At the DFT-r2SCAN level, SiGe3C4 in Cm shows a formation energy per atom of 0.2 eV/atom.

At the r²SCAN+SOC level, V2IrC in P63/mmc (remark: doubtful: it includes the strain energy of another functional's geometry) shows a formation energy per atom of -0.6 eV/atom.